[DFT-PBEsol] titanite-type CaGe2O5 (C2/c, #15), vanadium atom occupying a Ca lattice site, 1 out of 4: substitution energy = 4.4 eV